DFT results

Compound & Case & Functional & Remark & Result \\
\hline
gas-phase reaction TiCl4(NH3) → TiCl4 + NH3 & - & r2SCAN-D4//PBE0-D3(BJ) & not checked against measurements & bond dissociation enthalpy at 298 K 64.5 kJ/mol \\
gas-phase reaction Co(OAc)3 → Co(OAc)2 + OAc & - & r2SCAN-D4//PBE0-D3(BJ) & not checked against measurements; the functionals disagree widely & bond dissociation enthalpy at 298 K 262.5 kJ/mol \\
gas-phase reaction AsH2(NiPr2) → AsH2 + NiPr2 & - & ωB97M(2)//PBE0-D3(BJ) & not checked against measurements & bond dissociation enthalpy at 298 K 221.7 kJ/mol \\
gas-phase reaction HfCp(NMe2)3 → Hf(NMe2)3 + Cp & - & ωB97M-V//PBE0-D3(BJ) & not checked against measurements & bond dissociation enthalpy at 298 K 430.2 kJ/mol; Gibbs free energy of reaction at 298 K and 1 bar 368 kJ/mol; Gibbs free energy of reaction at 500 K and 1 bar 326 kJ/mol; Gibbs free energy of reaction at 700 K and 1 bar 284 kJ/mol \\
the gas-phase reaction InMe2(acac) → InMe2 + acac & acac: acetylacetonato & CCSD(T)//PBE0-D3(BJ) & not checked against measurements & bond dissociation enthalpy at 298 K 400.0 kJ/mol \\
gas-phase reaction Ta(O)Et3 → Ta(O)Et2 + Et & - & ωB97M-V//PBE0-D3(BJ) & - & bond dissociation enthalpy at 298 K 310.6 kJ/mol; Gibbs free energy of reaction at 298 K and 1 bar 259 kJ/mol; Gibbs free energy of reaction at 500 K and 1 bar 221 kJ/mol; Gibbs free energy of reaction at 700 K and 1 bar 184 kJ/mol \\
gas-phase reaction Y(nPr)Cl2 → YCl2 + nPr & - & ωB97M(2)//PBE0-D3(BJ) & not checked against measurements & bond dissociation enthalpy at 298 K 276.1 kJ/mol \\
the gas-phase reaction YCl3(NH2Me) → YCl3 + MeNH2 & - & r2SCAN-D4//PBE0-D3(BJ) & not checked against measurements & bond dissociation enthalpy at 298 K 153.6 kJ/mol \\